{"compound": "Zr6AuAg", "space_group": "I4/mmm", "system": "(100) surface, 11.2 Å film", "method": "GAM", "remark": "doubtful: it includes the strain energy of another functional's geometry", "surface energy [J/m2]": 1.87}